Computed values

gaseous MgCp(CF3), name: (cyclopentadienyl)(trifluoromethyl)magnesium / binary-encounter-Bethe (BEB) theory on Hartree-Fock orbitals with an ωB97M-V threshold (remark: not checked against measurements) / total electron ionization cross section at 10 eV: 0.195 Å² / total electron ionization cross section at 12 eV: 0.914 Å² / total electron ionization cross section at 15 eV: 2.03 Å² / total electron ionization cross section at 20 eV: 4.75 Å² / total electron ionization cross section at 30 eV: 9.87 Å² / total electron ionization cross section at 50 eV: 14.7 Å²
gaseous SiPh(OMe), name: methoxo(phenyl)silicon / binary-encounter-Bethe (BEB) theory on G0W0 levels//ωB97X-D3(BJ) (remark: not checked against measurements) / total electron ionization cross section at 10 eV: 0.607 Å² / total electron ionization cross section at 12 eV: 1.81 Å² / total electron ionization cross section at 15 eV: 4.36 Å² / total electron ionization cross section at 20 eV: 9.19 Å² / total electron ionization cross section at 30 eV: 16.1 Å² / total electron ionization cross section at 50 eV: 21.5 Å²
gaseous WOCl3, name: trichlorooxotungsten / binary-encounter-Bethe (BEB) theory on G0W0 levels//ωB97X-D3(BJ) (remark: not checked against measurements) / total electron ionization cross section at 10 eV: 0.128 Å² / total electron ionization cross section at 12 eV: 0.296 Å² / total electron ionization cross section at 15 eV: 1.84 Å² / total electron ionization cross section at 20 eV: 5.73 Å² / total electron ionization cross section at 30 eV: 10.8 Å² / total electron ionization cross section at 50 eV: 14.9 Å²
gaseous SiPhCl2, name: dichloro(phenyl)silicon / binary-encounter-Bethe (BEB) theory on G0W0 levels//ωB97X-D3(BJ) (remark: not checked against measurements) / total electron ionization cross section at 10 eV: 0.308 Å² / total electron ionization cross section at 12 eV: 1.22 Å² / total electron ionization cross section at 15 eV: 4.03 Å² / total electron ionization cross section at 20 eV: 9.45 Å² / total electron ionization cross section at 30 eV: 17.0 Å² / total electron ionization cross section at 50 eV: 22.8 Å²
gaseous BHI2, name: diiodoborane / binary-encounter-Bethe (BEB) theory on G0W0 levels//ωB97X-D3(BJ) (remark: not checked against measurements) / total electron ionization cross section at 10 eV: 0.0446 Å² / total electron ionization cross section at 12 eV: 1.31 Å² / total electron ionization cross section at 15 eV: 3.80 Å² / total electron ionization cross section at 20 eV: 7.21 Å² / total electron ionization cross section at 30 eV: 11.1 Å² / total electron ionization cross section at 50 eV: 13.2 Å²
gaseous Ir(CO)2(NO), name: dicarbonyl(nitrosyl)iridium / binary-encounter-Bethe (BEB) theory on Hartree-Fock orbitals with an ωB97M-V threshold (remark: not checked against measurements) / total electron ionization cross section at 10 eV: 0.168 Å²
gaseous ZrH(NHMe)3, name: hydridotris(methylamido)zirconium / binary-encounter-Bethe (BEB) theory on G0W0 levels//ωB97X-D3(BJ) (remark: not checked against measurements) / total electron ionization cross section at 10 eV: 0.631 Å² / total electron ionization cross section at 12 eV: 2.06 Å² / total electron ionization cross section at 15 eV: 4.68 Å² / total electron ionization cross section at 20 eV: 9.81 Å² / total electron ionization cross section at 30 eV: 16.7 Å² / total electron ionization cross section at 50 eV: 22.2 Å²
gaseous CuCl(vtms), name: chloro(vinyltrimethylsilane)copper / binary-encounter-Bethe (BEB) theory on G0W0 levels//ωB97X-D3(BJ) (remark: not checked against measurements) / total electron ionization cross section at 10 eV: 0.111 Å² / total electron ionization cross section at 12 eV: 0.855 Å² / total electron ionization cross section at 15 eV: 2.76 Å² / total electron ionization cross section at 20 eV: 7.42 Å² / total electron ionization cross section at 30 eV: 14.6 Å² / total electron ionization cross section at 50 eV: 21.0 Å²